Calculated properties

With r2SCAN+rVV10, we obtain for K₂PbBi₂ (C2/m, #12) a mass per unit volume of 6.18 g/cm³, a ΔE vs. competing phases of 13 meV per atom and an energy of cohesion of 2.40 eV per atom.